Computed values

r2SCAN+rVV10 run on La2Pt2Te (P4/mbm) finished: Te 5s orbital occupancy per atom = 1.7, barycentre of the filled part of the Te 5s band referenced to the Fermi energy = -11.79 eV, Te 5p orbital occupancy per atom = 4.3, barycentre of the filled part of the Te 5p band referenced to the Fermi energy = -3.48 eV
DFT (r2SCAN) run on rhombohedral RuCo2Sc4 (No. 166) finished: Sc 3d orbital occupancy per atom = 1.9, barycentre of the filled part of the Sc 3d band referenced to the Fermi energy = -1.53 eV, Co 3d orbital occupancy per atom = 8.0, barycentre of the filled part of the Co 3d band referenced to the Fermi energy = -1.30 eV, Ru 4d orbital occupancy per atom = 7.6, barycentre of the filled part of the Ru 4d band referenced to the Fermi energy = -1.95 eV
DFT (r2SCAN) run on hexagonal ZnTi4GeC2 (No. 187) finished: Ge 4p orbital occupancy per atom = 2.9, barycentre of the filled part of the Ge 4p band referenced to the Fermi energy = -3.19 eV, C 2p orbital occupancy per atom = 3.4, barycentre of the filled part of the C 2p band referenced to the Fermi energy = -3.49 eV
r2SCAN+rVV10 run on orthorhombic Bi3LuO4Cl4 (No. 38) finished: Bi 6p orbital occupancy per atom = 1.3, band center ε_6p − E_VBM of occupied Bi states = -3.47 eV, O 2p orbital occupancy per atom = 5.0, band center ε_2p − E_VBM of occupied O states = -2.59 eV, Cl 3p orbital occupancy per atom = 5.5, band center ε_3p − E_VBM of occupied Cl states = -1.76 eV
r2SCAN+rVV10 run on PbSn2As2 (R-3m) finished: Pb 6s orbital occupancy per atom = 1.9, barycentre of the filled part of the Pb 6s band referenced to the Fermi energy = -8.20 eV, Pb 6p orbital occupancy per atom = 1.8, Sn 5s orbital occupancy per atom = 1.6, barycentre of the filled part of the Sn 5s band referenced to the Fermi energy = -6.99 eV, Sn 5p orbital occupancy per atom = 2.2
r2SCAN+U run on orthorhombic Ni2AlO5B (No. 55) finished: Ni 3d orbital occupancy per atom = 8.2, band center ε_3d − E_VBM of occupied Ni states = -2.70 eV, Al 3p orbital occupancy per atom = 0.7, band center ε_3p − E_VBM of occupied Al states = -4.92 eV, B 2p orbital occupancy per atom = 1.0, band center ε_2p − E_VBM of occupied B states = -5.85 eV
DFT (r2SCAN) run on orthorhombic ZnSc2 (No. 62) finished: Sc 3d orbital occupancy per atom = 2.0, barycentre of the filled part of the Sc 3d band referenced to the Fermi energy = -1.21 eV, Zn 3d orbital occupancy per atom = 9.9, barycentre of the filled part of the Zn 3d band referenced to the Fermi energy = -7.15 eV
r2SCAN+U run on monoclinic W2CeTlO8 (No. 15) finished: Ce 4f orbital occupancy per atom = 1.2, band center ε_4f − E_VBM of occupied Ce states = -0.30 eV, W 5d orbital occupancy per atom = 3.0, band center ε_5d − E_VBM of occupied W states = -6.52 eV, O 2p orbital occupancy per atom = 4.8, band center ε_2p − E_VBM of occupied O states = -4.85 eV